DFT results

With ωB97M-V//ωB97X-D3(BJ), we obtain for the gas-phase dissociation HfCp(NMe2)3⁺ → HfCp(NMe2)2 + NMe2⁺ (rearranged) (remark: not checked against measurements) a dissociation energy at 0 K of 2.92 eV.
Calculations on a scandium dopant on a hafnium site (ScHf) in tetragonal HfSiO4 (I4_1/amd, no. 141) (charge +1, spin 1, about C1 symmetry, nucleus: O with 1 Si at 1.67 Å, 1 Hf at 2.15 Å and 1 Sc at 2.77 Å, 2.87 Å from the atom with the most spin) with r2SCAN on HSE06 geometries (remark: a lower, rearranged state exists; in a test radical the isotropic part was over 25% off the all-electron value) yield an isotropic hyperfine interaction with the oxygen-17 nucleus of -38.2 MHz and a ¹⁷O anisotropic HFCC A_aniso (A∥ = A_iso + 2A_aniso) of -42.5 MHz.
Calculations on a Ga atom (neighbours O at 1.83, 1.84, 1.84 and 1.88 Å; nearest metal Ga at 2.77 Å; 2.72 Å from the defect) at an O vacancy holding one H (charge 0; as H on metal; the missing O was bonded to 2 In and 2 Zn; nearest metals Zn at 1.7 Å, Zn at 1.8 Å, Ga at 2.7 Å, In at 2.7 Å and Ga at 3.3 Å) in a-InGaZnO4 cooled at a rate of 270 × 10¹² K/s with DFT (r2SCAN) (remark: not checked against measurements; a learned potential made the glass; it may ionize in a larger cell; this method's Ga and In couplings were 30 to 70% too small in two measured radicals; the isotropic part lacks core polarization; this form is never the stable one in HSE06) yield an isotropic ⁶⁹Ga hyperfine interaction A_iso of 104 MHz, a ⁶⁹Ga hyperfine tensor principal component with the smallest absolute value of 100 MHz, a ⁶⁹Ga hyperfine principal value (intermediate in magnitude) of 100 MHz and a ⁶⁹Ga hyperfine tensor eigenvalue of greatest magnitude of 112 MHz.
With DFT (r2SCAN), we obtain for an O atom (bonded to 3 In; 3.89 Å from the defect) at interstitial H (charge -1; as H on metal; nearest metals In at 1.8 Å, In at 2.0 Å, In at 2.1 Å, Ga at 3.2 Å and In at 3.5 Å) in amorphous In-Ga oxide (In:Ga = 2:1) (remark: such values missed their lab check; a learned potential made the glass; usually not the lowest form at this charge) a ¹⁷O NMR quadrupolar coupling parameter C_Q of 4.99 MHz and a η (EFG) of 0.51.
With DFT (r2SCAN), we obtain for the P63mc phase of ZnO incorporating 2.6×10²¹ Hf atoms per cm³ in place of 6.25% of its Zn atoms (periodic array of neutral dopants, at the undoped r2SCAN lattice, site symmetry 3m) (remark: not checked against measurements; another form is close in energy, and other methods may prefer it) a length of the longest bond between hafnium and its nearest neighbours of 2.204 Å, a Hf offset from the regular lattice position of 0.33 Å and an average linear lattice strain if the cell were allowed to relax of 1.200 %.
Calculations on an In atom (bonded to 6 O; to 5 O without the defect; 3.82 Å from the defect) at interstitial H (charge -1; as a hydroxyl; nearest metals In at 2.6 Å, Zn at 2.6 Å, Zn at 2.6 Å, In at 2.7 Å and In at 2.8 Å) in amorphous indium gallium zinc oxide with an atomic ratio of In:Ga:Zn = 2:1:2 with LAK on r2SCAN geometries (remark: such values missed their lab check, which had only other elements; a learned potential made the glass; it may ionize in a larger cell; metals trap two of the electrons, and in HSE06 such forms are almost never as stable as charge +1) yield a ¹¹⁵In quadrupole coupling C_Q (eQV_zz/h) of 238 MHz.
With hybrid DFT (HSE06), we obtain for a Si atom (bonded to 1 H at 1.47 Å, 1 O at 1.78 Å and 2 C at 1.85 Å; 0.7 Å from the defect's centre; 0.1 Å into the 4H-SiC from the interface) at a Si dangling bond (backed by three C) with added H (charge +1; spin moment 1 μB; 0.5 Å into the amorphous SiO2 from the interface) in a stack of SiO2/4H-SiC(1-100) (remark: one small model of the interface; the defect has rebonded away from its first site) a net charge on Si from ground-state IAO population analysis of 1.08 e.
Calculations on a carbon–titanium defect pair (CSi–TiSi) in beta-Si3N4 (P6_3/m, no. 176) (charge -2, atom: N with 1 C at 1.41 Å, 1 Si at 1.69 Å and 1 Ti at 1.92 Å, 1.4 Å from the defect) with r2SCAN ΔSCF (remark: such values missed their lab check; the ground state's spin is unsure) yield a N 1s XPS chemical shift vs. the equivalent site in the defect-free crystal of -1.48 eV, a N 1s BE shift referenced to the mean over N sites in the pristine host of -1.38 eV, an initial-state contribution to the N 1s core-level shift relative to the same site in the perfect crystal of -1.01 eV and a final-state term of the N 1s CLS (referenced to the equivalent site in the defect-free bulk) of -0.47 eV.
With RPBE//rev-vdW-DF2, we obtain for the reaction Co(tmeda)* → Co(CH3N(CH2)CH2CH2N(CH3)CH3)* + H* on Al/Co-terminated CoAl(110) precovered with 5.5 AlCl per nm² (0.91 nm² cell, tmeda: tetramethylethylenediamine) (remark: an adsorbed state may be short-lived) an E_TS − E_IS, with the adsorbed reactant as initial state of 1.64 eV and an E_a of the reverse step, with the products adsorbed apart as the reference of 0.59 eV.
With PBEsol on rescaled r2SCAN geometries, we obtain for interstitial S in Ni2Al3 (P-3m1) (S takes a site of Ni and pushes that atom out, under 1 bar each of H2S and H2, if no compound forms) (remark: not checked against measurements; the lowest interstitial has a host atom off its site, which may take a high barrier to reach; in the undisturbed crystal it would dissolve less, bind to vacancies more strongly and perhaps move faster) a log10 of the equilibrium concentration of dissolved S in atoms per host atom at 100 °C of -18.6, a log10 of the equilibrium concentration of dissolved S in atoms per host atom at 400 °C of -11.2 and a log10 of the equilibrium concentration of dissolved S in atoms per host atom at 800 °C of -7.7.
Calculations on interstitial P in Zn4SeS3 (P-43m) (an ordered alloy) with DFT (r2SCAN) yield a d_NN(P–S) at q = +3 of 2.13 Å, a d_NN(P–S) at q = +2 of 2.09 Å, a d_NN(P–S) at q = 0 of 2.02 Å and a d_NN(P–S) at q = -1 of 2.09 Å.
Calculations on a freestanding (100)-oriented ZrO2 thin film 6 cation layers thick, cut from the ferroelectric orthorhombic Pca2_1 phase (polar axis c, 1×2 cell, bare, doped with 1 Ce for Zr per 51 Å² cell, dopants in the second cation layer) with PBEsol on r2SCAN+rVV10 geometries (remark: the same calculation in r2SCAN+rVV10 missed its lab check; the doped film is only metastable with the dopants in the middle) yield a segregation energy per Ce atom from the film center, negative if favored of -0.060 eV per Ce.